Formula	Space group	Functional	Result
BaPb₂Cl₆	P321, No. 150	HSE06	calculated least direct gap 4.30 eV
SbO(OH)	Cmc2₁, No. 36	r2SCAN+D4	energy of formation -1.1 eV per atom